First-principles data

When SnAuAg2 [Cmcm] is calculated with AM05, the computed band gap is 0.00 eV.
We ran SOGGA on nickel monoaluminide (NiAl) [I4_1/amd] and found that its density of states within about 0.4 eV of the Fermi level is 0.279 states/eV per atom.
When a boron substitutional on aluminum (B_Al) in Sn3AlZr5 [P6_3/mcm] (1-in-4 replacement) is calculated with PBEsol, the substitution energy is -0.31 eV.
We ran HSE06 on As substituting for Si in Ti2RhSi2 [P4/mbm] (1 in 12) and found that its substitution energy is 0.34 eV.
When Ti6SnGePt [P-6] is calculated with PET-OMat-S (machine-learned potential), the bulk modulus is 125 GPa.
When Rb2ZrBr3Cl3 [Fmm2] is calculated with LDA, the volume is 28.1 Å³/atom.
When a (11-20) slab of Ga2Fe3 [R-3m] (6.1 Å thick) is calculated with HSE06 (remark: doubtful: the cells may be in different spin or electronic states, so their differences needn't come from the stated change), the work function is 4.70 eV.
We ran r2SCAN+rVV10 on a neutral boron monovacancy (V_B) in Ni2RhScB [P4/mmm] (30-atom supercell) and found that its density of states within about 0.4 eV of the Fermi level is 0.485 states/eV per atom.
We ran DD-PBE0 on an oxygen substitutional on fluorine (O_F) (site 2 of 3) in Y2FrF7 [Cmmm] (1-in-21 replacement) and found that its computed gap between filled and empty levels is 7.188 eV, its net spin moment of the cell is 1 μB and its largest spin moment on one atom is 0.908 μB.
We ran r2SCAN+rVV10 on Ti3Ru3Ni2Al2 [Amm2] and found that its formation energy is -0.71 eV/atom.
When ZrCo2Ni4 [I4/mmm] is calculated with PET-OMat-S (machine-learned potential), the formation energy is -0.21 eV/atom.
We ran PBEsol on a (100) slab of TiHf2Mg3N6 [C2/m] (6.6 Å thick) and found that its ionization energy is 3.90 eV.
Experiment gives Se (P3121) a band gap of 1.74 eV (hexagonal, 300 K, direct). When trigonal elemental selenium [P3_121] is calculated with LC-ωPBE, the computed widest gap near the Fermi level is 5.894 eV and the computed gap between filled and empty levels is 5.894 eV.
We ran HSEsol on a neutral arsenic monovacancy (V_As) in Ni2Y5As [Fmmm] (32-atom supercell) and found that its density of states within about 0.4 eV of the Fermi level is 0.665 states/eV per atom.
When Zn3CdMgTe5 [Imm2] is calculated with MS2 (remark: doubtful: it includes the strain energy of another functional's geometry), the formation energy is -0.49 eV/atom.
When a (101) slab of Ir3Si [I4/mcm] (8.7 Å thick) is calculated with r²SCAN, the density of states within about 0.2 eV of the Fermi level is 0.713 states/eV per atom.
We ran r²SCAN on ZrGe3O8 [P2] and found that its volume is 9.9 Å³/atom.
When MgVRu2 [P4/mmm] is calculated with PET-MAD-S 1.6 (machine-learned potential), the bulk modulus is 170 GPa.
When a platinum substitutional on rhodium (Pt_Rh) (next to 8 Al and 6 Rh) in Al3CuRh4 [Pmmm] (1-in-16 replacement) is calculated with optB88-vdW, the density of states within about 0.4 eV of the Fermi level is 0.376 states/eV per atom.
When a sheet of MnC2O6 [R-3] (1 layer) is calculated with LDA, the net magnetic moment is 0.33 μB/atom.
We ran rigid-ion Morse (force field) on TiZrMg4O8 [P-1] and found that its shear modulus (Hill average) is 42.48 GPa, its Young's modulus (Hill average) is 116.4 GPa, its highest zone-centre vibration of the computed cell is 831.4 cm⁻¹, its energy of mixing from Mg2ZrO4 and Mg2TiO4 in the C2/m structure is 6.388 meV/atom, its Poisson's ratio (Hill average) is 0.370 and its longitudinal speed of sound in a polycrystal is 7.732 km/s.
When an iridium substitutional on cobalt (Ir_Co) in RuCoSrGe2 [I-4m2] (1-in-5 replacement) is calculated with PET-OMat-S (machine-learned potential), the substitution energy is -0.71 eV.
When an antimony substitutional on phosphorus (Sb_P) (next to 3 Al and 1 In) in Al3InP2As2 [Cm] (1-in-8 replacement) is calculated with LDA (remark: doubtful: it includes the strain energy of another functional's geometry), the substitution energy is 0.92 eV.
When Co2ScLaGeSi [Imm2] is calculated with HSE06, the volume is 18.3 Å³/atom.
We ran PBEsol on Cu6Co [R-3m] (remark: without LO-TO splitting) and found that its highest zone-center phonon frequency is 274 cm-1.
When a rhodium substitutional on iridium (Rh_Ir) in IrLa3O7 [Cmcm] (1-in-4 replacement) is calculated with optPBE-vdW (remark: doubtful: it includes the strain energy of another functional's geometry), the substitution energy is 0.06 eV.
When In2AgNi [Imm2] is calculated with PET-OMat-S (machine-learned potential), the volume is 19.3 Å³/atom.
When a neutral selenium self-interstitial (Se_i) in Hg3Cd5S4Se4 [R3m] (48-atom supercell) is calculated with r²SCAN, the computed widest gap near the Fermi level is 0.509 eV and the computed gap between filled and empty levels is 0.509 eV.
We ran HSE06+D3 on a sheet of zirconium disulphide (ZrS2) [R-3m] (3L) and found that its mean electron effective mass is 0.49 m_e.
When Ru4Al4NiCu [P4/m] is calculated with PET-OMat-S (machine-learned potential), the elastic Debye temperature is 471.5 K.
When a (110) slab of Ir2TaMg [P4/mmm] (4.2 Å thick) is calculated with r²SCAN, the mean distance to the nearest neighbour is 2.657 Å, the distance between the film's outermost nuclei is 2.263 Å and the shortest distance between two atoms is 2.589 Å.
We ran PBEsol+DMFT on Mn substituting for Ni in Ni2Zn3Ge [Fd-3m] (1 in 8) and found that its largest lasting moment of a d shell in the paramagnet is 1.920 μB and its largest instantaneous moment of a d shell is 2.576 μB.